zinc-blende CdTe (F-43m), vacancy of Te next to interstitial H, charge +1, C2v symmetry, atom: the defect's H, with 2 Cd as neighbours / DFT-r2SCAN / bond angle Cd-H-Cd 143 degrees